Si–O bond cleavage in Si(OH)₂F-OSi(OH)₃ (a cluster model of SiO₂) by aqueous NH₂OH attacking through its O atom, 3 additional explicit water molecules, 1 M etchant, associative pathway, not the lowest path found
functional: ωB97M-V/SMD//B3LYP-D4
remark: this method missed its lab check
overall free-energy barrier ΔG‡ (25 °C, largest climb from the reactants or any earlier minimum): 73.6 kJ mol⁻¹

the aqueous cleavage of the Si-C bond of SiF3-CH2SiH3 (a cluster model of SiC or SiCO) by water, 3 further explicit waters, in pure water, associative path
functional: PBE0-D3(BJ)/SMD//B3LYP-D4
remark: this method missed its lab check
overall free-energy barrier ΔG‡ (25 °C, largest climb from the reactants or any earlier minimum): 146.0 kJ mol⁻¹
log10 of the Eyring rate constant per bond (s⁻¹) in pure water at 25 °C: -12.8

aqueous Ga-As scission with OH⁻ as the etching species (Ga(OH)₂(H₂O)-AsH₂ cluster for GaAs), 6 additional explicit water molecules, 1 M etchant, hydrolysis
functional: ωB97M-V/SMD//B3LYP-D4
remark: this method missed its lab check; rough, as its top isn't a saddle; the metal has fewer neighbors than in many solids, so may react far more easily than its film; the metal may hold too few waters; ωB97M-V's barriers on metals are below measured ones
overall free-energy barrier ΔG‡ (25 °C, largest climb from the reactants or any earlier minimum): 76.9 kJ mol⁻¹
log10 of the reaction rate per bond in 1/s from the Eyring equation at 25 °C with 1 M etchant: -0.7

the aqueous cleavage of the Hf-O bond of HfF3-OSi(OH)3 (a cluster model of a silicate of Hf) by HCl, 3 further explicit waters, etchant at 1 mol/L, its parts already together, a path on which the metal first binds the new group
functional: ωB97M-V/SMD//B3LYP-D4
remark: this method missed its lab check; the metal has fewer neighbors than in many solids, so may react far more easily than its film; the metal may hold too few waters; ωB97M-V's barriers on metals are below measured ones; forms with a further bridge, which can be much lower, were left out
overall free-energy barrier ΔG‡ (25 °C, largest climb from the reactants or any earlier minimum): 24.1 kJ mol⁻¹
log10 of the Eyring rate constant per bond (s⁻¹) at 25 °C and 1 M preassociated etchant: 8.6

the aqueous cleavage of the Si-O bond of Si(OSiH3)F2-OSiH3 (a cluster model of SiO2) by H2F3⁻, 3 further explicit waters, etchant at 1 mol/L, associative path
functional: ωB97M-V/SMD//B3LYP-D4
remark: this method missed its lab check
overall free-energy barrier ΔG‡ (25 °C, largest climb from the reactants or any earlier minimum): 32.3 kJ mol⁻¹
log10 of the reaction rate per bond in 1/s from the Eyring equation at 25 °C with 1 M etchant: 7.1
log k_2 (Eyring, per bond, k_2 in M⁻¹ s⁻¹, 25 °C, infinite dilution): 7.1

cleavage of the Ge–H bond in the germanium cluster model Ge(GeH₃)₃–H by HF in aqueous solution, with 3 extra water molecules treated explicitly, 1 mol L⁻¹ etchant, direct pathway involving no adduct
functional: LC-ωPBE-D3(BJ)/SMD//B3LYP-D4
remark: this method missed its lab check; ωB97M-V's barriers for Ge and SiGe are far above those from measured etch rates
overall free-energy barrier ΔG‡ (25 °C, largest climb from the reactants or any earlier minimum): 150.2 kJ mol⁻¹
log10 of the reaction rate per bond in 1/s from the Eyring equation at 25 °C with 1 M etchant: -13.5

HF-induced splitting of the Si–N bond in a water-solvated silicon nitride cluster (Si(NH₂)₃-NH₂), 3 extra explicit H2O, [etchant] = 1 M, associative pathway
functional: LC-ωPBE-D3(BJ)/SMD//B3LYP-D4
remark: this method missed its lab check; ωB97M-V's Si-N barriers are far below those from measured etch rates
overall free-energy barrier ΔG‡ (25 °C, largest climb from the reactants or any earlier minimum): 23.4 kJ mol⁻¹
log10 of the reaction rate per bond in 1/s from the Eyring equation at 25 °C with 1 M etchant: 8.7

Si(SiH₃)₂(OH)-H + HO₂⁻ reaction (aqueous Si-H oxidation, cluster model of Si), 1 M etchant, +3 explicit H2O, multi-step oxidation
functional: LC-ωPBE-D3(BJ)/SMD//B3LYP-D4
remark: this method missed its lab check
overall free-energy barrier ΔG‡ (25 °C, largest climb from the reactants or any earlier minimum): 84.9 kJ mol⁻¹
log10 of the reaction rate per bond in 1/s from the Eyring equation at 25 °C with 1 M etchant: -2.1

the aqueous cleavage of the Ge-Ge bond of GeH2(GeH3)-GeH3 (a cluster model of germanium) by water, 3 further explicit waters, in pure water, direct path with no adduct
functional: PBE0-D3(BJ)/SMD//B3LYP-D4
remark: this method missed its lab check; rough, as its top isn't a saddle; ωB97M-V's barriers for Ge and SiGe are far above those from measured etch rates
overall free-energy barrier ΔG‡ (25 °C, largest climb from the reactants or any earlier minimum): 172.8 kJ mol⁻¹
log10 of the Eyring rate constant per bond (s⁻¹) in pure water at 25 °C: -17.5

the aqueous cleavage of the Ge-Si bond of Ge(OH)3-SiH3 (a cluster model of SiGe) by HF2⁻, 3 further explicit waters, etchant at 1 mol/L, associative path
functional: ωB97M-V/C-PCM//B3LYP-D4
remark: this method missed its lab check; ωB97M-V's barriers for Ge and SiGe are far above those from measured etch rates
overall free-energy barrier ΔG‡ (25 °C, largest climb from the reactants or any earlier minimum): 156.8 kJ mol⁻¹
log10 of the reaction rate per bond in 1/s from the Eyring equation at 25 °C with 1 M etchant: -14.7

the aqueous cleavage of the Si-C bond of SiF3-CH3 (a cluster model of a low-k organosilicate) by acid hydrolysis with H3O⁺, 1 further explicit water, etchant at 1 mol/L, associative path
functional: ωB97M-V/C-PCM//B3LYP-D4
remark: this method missed its lab check; with so few waters the separated reactants lie too high, so the etchant seems too reactive
overall free-energy barrier ΔG‡ (25 °C, largest climb from the reactants or any earlier minimum): 205.8 kJ mol⁻¹
log10 of the reaction rate per bond in 1/s from the Eyring equation at 25 °C with 1 M etchant: -23.3

the aqueous cleavage of the Al-O bond of Al(OH)2(H2O)-OSi(OH)3 (a cluster model of a silicate of Al) by HF2⁻, 3 further explicit waters, etchant at 1 mol/L, a path on which the metal first binds the new group
functional: r2SCAN-D4/SMD//B3LYP-D4
remark: this method missed its lab check; the metal has fewer neighbors than in many solids, so may react far more easily than its film; the metal may hold too few waters; ωB97M-V's barriers on metals are below measured ones; forms with a further bridge, which can be much lower, were left out
overall free-energy barrier ΔG‡ (25 °C, largest climb from the reactants or any earlier minimum): 46.5 kJ mol⁻¹
log10 of the reaction rate per bond in 1/s from the Eyring equation at 25 °C with 1 M etchant: 4.6

rupture of the Ge–Si linkage of Ge(SiH₃)(OH)₂-SiH₃ (a molecular model of SiGe) on attack by HF together with HCl in water, 3 extra waters included explicitly, relative to the preassociated etchant at 1 M, direct path without adduct, other than the lowest found
functional: r2SCAN-D4/SMD//B3LYP-D4
remark: this method missed its lab check; ωB97M-V's barriers for Ge and SiGe are far above those from measured etch rates
overall free-energy barrier ΔG‡ (25 °C, largest climb from the reactants or any earlier minimum): 135.2 kJ mol⁻¹

H₂SO₄-induced splitting of the Si–N bond in a water-solvated silicon nitride cluster (SiF₃-N(SiH₃)₂), associative mechanism, 3 additional explicit waters, preformed etchant complex at 1 mol/L
functional: r2SCAN-D4/SMD//B3LYP-D4
remark: this method missed its lab check; ωB97M-V's Si-N barriers are far below those from measured etch rates
overall free-energy barrier ΔG‡ (25 °C, largest climb from the reactants or any earlier minimum): 51.0 kJ mol⁻¹
log10 of the Eyring rate constant per bond (s⁻¹) at 25 °C and 1 M preassociated etchant: 3.9

the aqueous cleavage of the Si-N bond of Si(OSiH3)2(OH)-NHSiH3 (a cluster model of silicon oxynitride) by HF2⁻, 3 further explicit waters, etchant at 1 mol/L, associative path
functional: r2SCAN-D4/SMD//B3LYP-D4
remark: this method missed its lab check; a lower path may exist; ωB97M-V's Si-N barriers are far below those from measured etch rates
overall free-energy barrier ΔG‡ (25 °C, largest climb from the reactants or any earlier minimum): 49.6 kJ mol⁻¹
log10 of the reaction rate per bond in 1/s from the Eyring equation at 25 °C with 1 M etchant: 4.1

B–O bond scission via acidic hydrolysis with H₃O⁺(aq) in the B(OH)F–OSi(OH)₃ cluster model of borosilicate glass, 3 additional explicit water molecules, 1 M etchant, associative pathway, not the lowest path found
functional: ωB97M-V/C-PCM//B3LYP-D4
remark: this method missed its lab check; probably too high, as the hydronium must stay beside the bond
overall free-energy barrier ΔG‡ (25 °C, largest climb from the reactants or any earlier minimum): 72.7 kJ mol⁻¹